First-principles data

With DFT (r2SCAN), we obtain for Sc6Ag5Sn [Immm] a ρλ along the worst axis of 22.0 ×10⁻¹⁶ Ω m².

Calculations on Hf2Rh5Pt [Pbam] with DFT (r2SCAN) yield a ρλ along the worst axis of 10.9 ×10⁻¹⁶ Ω m².

Calculations on Y2NiIr2 [C2/c] with DFT (r2SCAN) yield a ρλ along the worst axis of 24.1 ×10⁻¹⁶ Ω m².

Calculations on Pd8Ge2Te [C2/m] with DFT (r2SCAN) yield a ρλ along the worst axis of 21.1 ×10⁻¹⁶ Ω m².

With DFT (r2SCAN), we obtain for TiRhPt3 [C2/m] a ρλ along the worst axis of 17.9 ×10⁻¹⁶ Ω m².

With DFT (r2SCAN), we obtain for CaNiRuB2 [I-4m2] a ρλ along the worst axis of 315 ×10⁻¹⁶ Ω m².

Calculations on Pd3GaBi2 [Cmc2_1] with DFT (r2SCAN) yield a ρλ along the worst axis of 27.0 ×10⁻¹⁶ Ω m².

With DFT (r2SCAN), we obtain for Ag6Au5Zn [C2/m] a ρλ along the worst axis of 12.0 ×10⁻¹⁶ Ω m².

Calculations on La2Rh4GaSn3 [P-4m2] with DFT (r2SCAN) yield a ρλ along the worst axis of 41.9 ×10⁻¹⁶ Ω m².

Calculations on Lu2Co12P7 [P-6] with DFT (r2SCAN) yield a ρλ along the worst axis of 73.2 ×10⁻¹⁶ Ω m² and a current spin polarisation P of 38 %.

With DFT (r2SCAN), we obtain for Sc3Ti [P6_3/mmc] a ρλ along the worst axis of 27.3 ×10⁻¹⁶ Ω m².

With DFT (r2SCAN), we obtain for Sm9Sb5O5 [P4/n] a ρλ along the worst axis of 143 ×10⁻¹⁶ Ω m².

With DFT (r2SCAN), we obtain for YZn9Al2 [I41/amd] a ρλ along the worst axis of 29.0 ×10⁻¹⁶ Ω m².

Calculations on Ba2Ag2In [P4/mbm] with DFT (r2SCAN) yield a ρλ along the worst axis of 19.6 ×10⁻¹⁶ Ω m².

With DFT (r2SCAN), we obtain for Mo2NiRh9 [P-1] a ρλ along the worst axis of 15.4 ×10⁻¹⁶ Ω m².

With DFT (r2SCAN), we obtain for Y2ZnGe3 [Pnma] a ρλ along the worst axis of 80.0 ×10⁻¹⁶ Ω m².

Calculations on TaPt5 [Cmmm] with DFT (r2SCAN) yield a ρλ along the worst axis of 15.9 ×10⁻¹⁶ Ω m².

With DFT (r2SCAN), we obtain for Sc3ZrZn8 [P3m1] a ρλ along the worst axis of 17.8 ×10⁻¹⁶ Ω m² and a current spin polarisation P of -27 %.

With DFT (r2SCAN), we obtain for NbB [Pnma] a ρλ along the worst axis of 22.7 ×10⁻¹⁶ Ω m².

With DFT (r2SCAN), we obtain for AgSb2S4 [C2/c] a ρλ along the worst axis of 103 ×10⁻¹⁶ Ω m².

With DFT (r2SCAN), we obtain for ZrTiPd [I4mm] a ρλ along the worst axis of 13.9 ×10⁻¹⁶ Ω m².

Calculations on CaRuRhAs2 [I-4m2] with DFT (r2SCAN) yield a ρλ along the worst axis of 18.3 ×10⁻¹⁶ Ω m².

Calculations on Ti4CoNiAs2 [Pm] with DFT (r2SCAN) yield a ρλ along the worst axis of 31.2 ×10⁻¹⁶ Ω m².

Calculations on tulameenite (FePt2Cu) with DFT (r2SCAN) yield a ρλ along the worst axis of 29.7 ×10⁻¹⁶ Ω m².

With DFT (r2SCAN), we obtain for ordered LaIn0.5Ga1.5 [Fmmm] a ρλ along the worst axis of 27.2 ×10⁻¹⁶ Ω m².

Calculations on TaNi2Ir [Cmcm] with DFT (r2SCAN) yield a ρλ along the worst axis of 61.3 ×10⁻¹⁶ Ω m².

With DFT (r2SCAN), we obtain for LaYAl3 [Cmcm] a ρλ along the worst axis of 58.2 ×10⁻¹⁶ Ω m².

With DFT (r2SCAN), we obtain for FePd7Cu4 [P-3m1] a ρλ along the worst axis of 28.6 ×10⁻¹⁶ Ω m².

With DFT (r2SCAN), we obtain for SrPdCuSb2 [I-4m2] a ρλ along the worst axis of 23.2 ×10⁻¹⁶ Ω m².

With DFT (r2SCAN), we obtain for LaPt2CuGa [I-4m2] a ρλ along the worst axis of 20.2 ×10⁻¹⁶ Ω m².

Calculations on Mg3Ir2In [Cmmm] with DFT (r2SCAN) yield a ρλ along the worst axis of 19.5 ×10⁻¹⁶ Ω m².

Calculations on Ti5MoZn2 [I4/mmm] with DFT (r2SCAN) yield a ρλ along the worst axis of 24.4 ×10⁻¹⁶ Ω m² and a current spin polarisation P of 22 %.